First-principles data

Crystal & Symmetry & Method & Remark & Heat of formation [eV/atom] & experiment \\
\hline
NbOBr3 & Aem2 & MS1 & doubtful: it includes the strain energy of another functional's geometry & -1.49 & NbOBr3 (phase not stated): formation enthalpy -179.3 kcal/mol, or -1.555 eV/atom (298 K) \\
CsTaI6 (cesium tantalum iodide) & C2/m & mBEEF & - & -0.91 & - \\
Ta2MoS4Se2 & P-6m2 & LDA & doubtful: it includes the strain energy of another functional's geometry & -1.15 & - \\
Y3C2 (yttrium carbide) & R-3m & HSE06 & - & -0.40 & - \\